crystal; case; method; remark; stable charge across the gap of Si0.75Ge0.25 [e]
Si-site vacancy with 4 H atoms added, near the interface of SiO2 on (001) Si0.75Ge0.25 strained to Si; 3.5 Å into the Si0.75Ge0.25 from interface 1; hybrid DFT (HSE06); "one site in one model; shallow levels aren't counted"; 0.00